Simulation summary

Task: estimate the DFT (r2SCAN) result for Cr2 Zn1 [No. 164].
Answer: largest atom-resolved magnetic moment 2.77 Bohr magnetons, spontaneous magnetization 0.00 T, modulus of the electron spin polarization P(E_F) 0.00 % and min(E_non-FM) − E_FM -268 meV per magnetic atom

Q: What does r2SCAN+rVV10 give for a (001) slab of Fe8 Nb1 Sc1 Zr2 [No. 115]?
A: The E_surf is 2.6 J/m^2.

Q: What does r2SCAN+rVV10 give for HfGe4Bi5 [P2/m]?
A: The volume per atom is 29 Å3/atom.

Task: estimate the hybrid DFT (HSE06) result for Ag1 Cu7 Ir8 Re8 S32 [No. 121].
Answer: bandgap calculated with spin–orbit coupling (SOC) 0.97 eV, ρ 8.10 g/cm^3 and ΔE vs. competing phases -2 meV atom⁻¹

Q: What does DFT (r2SCAN) give for ZrTcO4 [I-4m2] (remark: not an altermagnet)?
A: The current spin polarization along the optimal direction is 0.00 %, the max. AM spin splitting is 0.00 eV and the average altermagnetic spin splitting is 0.000 eV.

Task: estimate the hybrid DFT (HSE06) result for Sb2 Se11 W4 [No. 149].
Answer: calculated minimum direct band gap 0.99 eV and bandgap calculated with spin–orbit coupling (SOC) 0.79 eV

Q: What does r2SCANh give for Li27 Mg6 Mn5 N22 [No. 1]?
A: The E_form is -0.6 eV atom⁻¹.

Q: What does r2SCAN+rVV10 give for the (11-22) surface of Bi2Mg8Te5 [P3m1] (remark: perhaps lowered by a distortion)?
A: The E_surf is 0.5 J/m^2.

Q: What does r2SCAN+U give for MnAuF3 [P1] (remark: the magnetic order is undecided)?
A: The net spin moment is 0.1 μ_B/atom.

Task: estimate the r2SCAN+rVV10 result for N1 O5 Ta1 [No. 64].
Answer: ρ 5.18 g/cm^3, ΔE vs. competing phases 26 meV atom⁻¹ and cohesive energy (E_coh) 5.56 eV atom⁻¹

Q: What does r2SCAN+U give for Hf1 La1 Mn1 O5 [No. 55]?
A: The E_form is -3.3 eV atom⁻¹.

Task: estimate the r2SCAN+U+rVV10 result for O1-cobalt dioxide [No. 164].
Answer: net spin moment 0.0 μ_B/atom